Computed values

HSE06-D3(BJ)//r2SCAN+rVV10 gives the reaction GaCH3(g) → GaCH3* (adsorption of a growth species) on clean GaN(0001) with a 2×2 Ga-adatom reconstruction (A = 1.05 nm² per surface cell) (remark: not checked against measurements) an adsorption energy E_ads (negative if bound) of -2.85 eV.